Computed values

r2SCAN run on Sc₃Hf₂Zn₃ (space group Immm, No. 71) finished: interband ε2 (3 eV) = 15, interband ε2 (5 eV) = 6.5
r2SCAN+rVV10 run on TaVSe₃ (space group C2/m, No. 12) finished: states at Fermi level with spin-orbit coupling = 0.17 per eV per atom
r2SCAN run on Cr₂FeB₂ (space group P4/mbm, No. 127) finished: electrons per atom (filled shells, Cr 3d) = 5.2, band centre from the Fermi level (filled shells, Cr 3d) = -2.84 eV, electrons per atom (filled shells, Fe 3d) = 6.6, band centre from the Fermi level (filled shells, Fe 3d) = -3.29 eV, electrons per atom (filled shells, B 2p) = 2.6, band centre from the Fermi level (filled shells, B 2p) = -4.90 eV
r2SCAN shifted to the HSE06 gap run on Ac₂CdTcO₆ (space group C2/m, No. 12) finished: refractive index at 589 nm (at 39° from b) = 2.20, refractive index at 589 nm (at 41° from a) = 2.20, refractive index at 589 nm (at 17° from c) = 2.23